Computed values

| crystal | symmetry | case | method | remark | density of states N(E) averaged over approximately EF ± 0.4 eV [states/eV per atom] |
|---|---|---|---|---|---|
| Ti4SiN2 | Cmcm | - | vdW-DF3-opt2 | - | 0.522 |
| RhNiSi4 | C2/m | - | DFT-r2SCAN | - | 0.199 |
| Ag5Pt3 | P4/mmm | - | mBEEF | - | 0.712 |
| La2Pt5Zn5 | Pmmm | - | MGGAC | - | 0.461 |
| IrO2 | P42/mnm | Ru substituting for Ir, 1 in 8 | OFR2 | - | 0.477 |
| Au2AgIn2 | Pmmn | neutral In vacancy (10-fold site), 30-atom cell | DFT-r2SCAN | - | 0.328 |
| Ag5Al | Cmmm | neutral Ag vacancy (site 3 of 3), 36-atom cell | HISS | - | 0.250 |
| ZrTi7N8 | Cmmm | neutral N vacancy (site 2 of 3), 32-atom cell | N12 | - | 0.452 |
| WNbS4 | P1 | neutral tungsten-site vacancy, 36-atom supercell | rVV10 | - | 0.557 |
| TiZr2N2 | C2/m | neutral zirconium-site vacancy (4-fold site), 30-atom supercell | HISS | - | 0.299 |
| InAuHf | P-6m2 | germanium on the indium site, 1 of 12 replaced | DFT-HSE06 | doubtful | 0.342 |
| Y5S6 | C2/m | - | DFT-PBEsol | - | 0.338 |